- amorphous SiO2 with a surface OH density of 4.1 nm⁻², band of the bend of OH bonded to Mo and Si (one mode per cell) at the reacting site before the step O-H* + O-MoOCl3* → (O)2MoOCl2* + HCl (earlier: MoOCl4 binds at O-H and loses Cl as HCl), cell area 1.5 nm²: r2SCAN+rVV10 (remark: not checked against measurements; one small patch, and a learned potential made the glass) IR band intensity per simulation cell (electric field along the surface normal) 36 km/mol